* a single Sb adatom at a B step (with a triangular microfacet) of Ti(0001): r²SCAN+rVV10 (remark: this method missed its lab check on barriers) hopping activation energy on the upper side of the step, on the terrace 0.112 eV, ledge diffusion barrier, hopping at the foot of the step 0.280 eV, barrier for adatom descent by rolling over the step edge, from the upper-edge site 1.012 eV, Ehrlich-Schwoebel (ES) barrier, hopping mechanism, as descent saddle minus terrace saddle 0.720 eV, Eex for descent of the step (from the upper edge) 0.170 eV, Schwoebel barrier for exchange at the step edge (descent saddle less terrace saddle) -0.122 eV
* amorphous In-Zn oxide (In:Zn = 5:1), 16 non-hydroxyl O atoms (those within 4 Å of the defect) at two interstitial H from a split H2 (charge 0; as one H on metal and a hydroxyl; the metals nearest to either H are In at 1.8 Å, Zn at 2.3 Å, In at 2.6 Å, In at 2.8 Å and In at 3.2 Å): r²SCAN (remark: not checked against measurements; a learned potential made the glass) average initial-state O 1s core-level binding energy shift relative to the same atoms in the defect-free structure -0.04 eV
* niobium(III) nitride (NbN) (P-6m2), chlorine trapped by the nitrogen vacancy, Cl adjacent to 6 Nb and 8 N: RPBE on rescaled r²SCAN geometries (remark: not checked against measurements; the small cell strains the interstitial, raising its energy) binding energy of interstitial chlorine to the vacancy excluding ZPE (positive for attraction) 7.55 eV, vacancy trap binding energy for the chlorine interstitial (attraction positive, r2SCAN ZPVE included) 7.55 eV
* the aqueous cleavage of the Al-N bond of Al(OH)2(H2O)-NHAl(OH)2(H2O) (a cluster model of AlN) by oxalic acid, 3 further explicit waters, etchant at 1 mol/L, a path on which the metal first binds the new group: PBE0-D3(BJ)/SMD//B3LYP-D4 (remark: this method missed its lab check; the metal has fewer neighbors than in many solids, so may react far more easily than its film; the metal may hold too few waters; ωB97M-V's barriers on metals are below measured ones; forms with a further bridge, which can be much lower, were left out) Gibbs free energy of activation ΔG‡ at 25 °C for the greatest climb from the reactants or any previously reached minimum 76.6 kJ/mol, log10 of the reaction rate per bond in 1/s from the Eyring equation at 25 °C with 1 M etchant -0.6
* GaAl7N8 (Cm), selenium on the nitrogen site, chemically ordered alloy, 4b position with a first shell of 3 Al and 1 Ga at a mean radius of 1.90 Å: r²SCAN dNN(Se–Al) at q = +1 2.26 Å, displacement of Se from the lattice site in charge state +1 0.07 Å
* transition state for gas-phase ligand exchange between BBr3 and SiH2Cl2 to give BHBr2 and SiHBrCl2, singlet reaction channel: ωB97X-D3(BJ) d(B–Br) of the breaking bond 2.05 Å, order of the breaking boron-bromine bond from Mayer analysis 0.90, d(Si–H) of the breaking bond 1.66 Å, order of the breaking silicon-hydrogen bond from Mayer analysis 0.47, distance between the B and H atoms of the bond being made 1.28 Å, forming-bond B-H Mayer BO 0.49
* Al2O3/4H-SiC(0001), O vacancy (charge 0; 5.3 Å into the amorphous Al2O3 from the interface at the C face (000-1) of 4H-SiC; nearest its centre are Al at 1.3 Å, Al at 1.9 Å and O at 2.3 Å) in a stack: PBEsol on HSE06 geometries (remark: atoms' shifts narrowly missed their lab check; one small model of the interface) initial-state Al 2p binding energy shift due to the defect, for a single atom 1.3 Å from the defect centre -0.27 eV, initial-state Al 2p binding energy shift due to the defect, for a single atom 1.9 Å from the defect centre -0.84 eV, initial-state O 1s binding energy shift due to the defect, for a single atom 2.3 Å from the defect centre 0.33 eV, initial-state O 1s binding energy shift due to the defect, for a single atom 2.6 Å from the defect centre 0.04 eV, initial-state Al 2p binding energy shift due to the defect, for a single atom 2.6 Å from the defect centre -0.19 eV, initial-state contribution to the defect-induced O 1s binding-energy shift ΔEB of an individual atom 2.7 Å from the defect center (algebraically 3rd highest of 3 distinct shifts at that distance) -0.23 eV
* dysprosium sesquioxide (Dy2O3) (Ia-3), potassium in an interstitial position: HSE (remark: a lower state may be missing; the carriers may be the host's own; this method missed its lab check on levels) ZPL (h⁺ capture at q = 0) 4.71 eV, reorganisation energy λ for hole capture by a centre of charge 0 1.11 eV, mean energy of the phonons coupled to hole capture by a centre of charge 0 47 meV, S (Huang–Rhys, lower bound) for h⁺ capture at q = 0 23.6, classical hole capture barrier (q = 0) 2.91 eV, peak emission energy Eem for hole capture at charge 0 (if radiative) 3.60 eV
* Ta4N3 (I4/mmm), Ga on N's site, vacancy-ordered rock-salt structure, the lowest of the inequivalent sites: RPBE on r²SCAN geometries (remark: not checked against measurements) E_sol(Ga) vs. bulk Ga and N2 5.86 eV
* the reaction N2O* → N2* + O* on Mo(110) precovered with 4.5 N(CH3)2 per nm², 1.12 nm² cell: rev-vdW-DF2 (remark: this method missed its lab check on clean surfaces' barriers; an adsorbed state may be short-lived; it may split as it lands; the barrier may be far too high, as the path may not begin at the reactant's lowest pose; the barrier may be far too high, as the top wasn't joined to the reactant; no saddle, as the path falls straight to the products) barrier along the proposed path, relative to the adsorbed reactant 0.27 eV
* theta-aluminum(III) oxide, magnesium on the aluminum site, charge +1, spin 1, on the Al site with 6 O at a mean 1.93 Å, about Cs symmetry, nucleus: O with 3 Al at 1.76 to 1.90 Å, 2.95 Å from the atom with the most spin, mean of 2 alike: r²SCAN on HSE06 geometries (remark: in a test radical the isotropic part was over 25% off the all-electron value) a_iso(¹⁷O) -4.80 MHz, anisotropic part b of the ¹⁷O hyperfine interaction (A∥ = a_iso + 2b) -4.89 MHz
* initially clean bixbyite Y2O3(111) after adsorption of 9.3 HBr/nm², 1.94 nm² supercell: r²SCAN+rVV10 (remark: a rebuilt layer, which a real surface needn't reach) avg. Bader partial charge prior to modification, surface Y binding 1 added Br 2.20 e, mean net atomic charge (Bader) after modification, surface Y with 1 added Br neighbors 2.21 e, dbb(Y–O), mean over intact back bonds, before modification, surface Y bonded to 1 added Br 2.287 Å, avg. Y-O back bond length, modified surface, intact bonds, surface Y with 1 added Br 2.323 Å
* amorphous In-Ga oxide (In:Ga = 1:5), O atom (bonded to 1 In and 3 Ga; to 2 In and 2 Ga without the defect; 2.50 Å from the defect) at an O vacancy (charge +2; the missing O was bonded to 1 In and 2 Ga; nearest metals In at 2.3 Å, Ga at 2.5 Å, Ga at 2.9 Å, Ga at 3.1 Å and Ga at 3.3 Å): HSE06 on r²SCAN geometries (remark: such values missed their lab check; a learned potential made the glass; includes a lasting rearrangement of the glass) C_Q(¹⁷O) 1.96 MHz
* reaction Ru(Me-amd)2(CO)2* → Ru(Me-amd)(CO)2* + Me-amd* on Ru(0001) precovered with 1.3 Me-amd per nm², 1.59 nm² cell, Me-amd: N,N'-dimethylacetamidinate: optB88-vdW//rev-vdW-DF2 (remark: the same calculation in rev-vdW-DF2 missed its lab check on clean surfaces' barriers; the search may have missed a lower arrangement of the layer) barrier height from the adsorbed reactant to the transition state 0.40 eV, apparent activation energy relative to the gas-phase reactant -3.99 eV
* Sc in place of one Ir atom in the top plane of the Ir(100) surface: rev-vdW-DF2 (remark: this method missed its lab check on pure metals; the real surface reconstructs, unlike this one) Sc_Ir defect formation energy with chemical potentials from solid Sc and solid Ir -3.02 eV, segregation energy ΔE_seg referenced to a like site 3.8 Å beneath the surface (negative values favour this site) -1.06 eV
* molybdenum monophosphide (MoP) (P-6m2), tungsten on the molybdenum site, rich limits from the elemental reference phases or the onset of spontaneous vacancy formation, neglecting secondary compound phases: PBEsol on r²SCAN geometries (remark: not checked against measurements) solution energy of W under Mo-rich conditions, relative to bulk W 0.50 eV, solution energy of W under P-rich conditions, relative to bulk W -1.02 eV